DFT results

- cubic Pb2CoSbO6 (Fm-3m): mBEEF E_form -1.2 eV/atom
- trigonal Hf3S3Se2Te (P3m1): MS1 (remark: doubtful: it includes the strain energy of another functional's geometry) E_form -1.4 eV/atom
- YInPbCl6 (P312): HSE06 E_form -1.7 eV/atom
- rhombohedral CdGaSbS (R3m): LDA (remark: doubtful: it includes the strain energy of another functional's geometry) E_form -0.4 eV/atom
- tetragonal HgPt5Pd2 (I4/mmm): SOGGA11 E_form 0.0 eV/atom
- monoclinic La4AgAuSn4 (Cm): PET-OMAD-S (machine-learned potential) E_form -0.8 eV/atom
- monoclinic NbTa2W8 (C2/m): r2SCAN E_form -0.1 eV/atom
- trigonal HfTi2S2Se4 (P3m1): rev-vdW-DF2 E_form -1.3 eV/atom